Computed values

[r²SCAN + one-dimensional multiphonon theory with HSE06 coupling] 4H-silicon carbide, Cl_C-H_i complex, C_h site, net magnetic moment 1 μB at q = +1 and 0 μB at q = 0, not the lowest-energy form but a metastable one at q = +1 (remark: depends on the cell's size; from an extrapolated curve; other routes probably dominate; such values missed their lab check badly, and real capture can be far faster): direct non-radiative multiphonon capture cross-section for holes at 300 K, defect initially in charge state 0 = 1e-24 cm²
[r²SCAN+rVV10] (111) surface of germanium with every outermost atom terminated by a single hydrogen atom, etch step (*Ge)SiH3 + HF(g) → *GeH + SiH3F(g) (HF breaking the last Si-Ge back bond), supercell cross-section 1.25 nm²: bond length d_Ge–H in the product for the bond formed in the reaction = 1.54 Å